{"compound": "Pb4SeS3", "space_group": "Pm-3m", "system": "+2.4% biaxial strain in the (001) plane", "method": "PET-OMat-S (machine-learned potential)", "energy relative to the unstrained cell [meV/atom]": 12.03, "mean in-plane stress, positive in tension [GPa]": 2.729}
{"compound": "SnMg2Se6S", "system": "sheet", "method": "PBE+D3(BJ)", "remark": "doubtful", "ionization energy [eV]": 6.21}
{"compound": "monoclinic ordered Mg0.375Zn0.625O", "space_group": "Pm, monoclinic", "system": "sheared by +0.75% between the [001] and [010] axes", "method": "PBEsol+D3", "remark": "doubtful: the differences between the cells may be largely numerical noise or rounding", "hole mass (harmonic mean over directions) [m_e]": 0.758}
{"compound": "trigonal Mg3Cd3S5Se", "space_group": "P3m1, trigonal", "method": "GGA-PBEsol", "remark": "without LO-TO splitting", "top optical phonon [cm-1]": 387}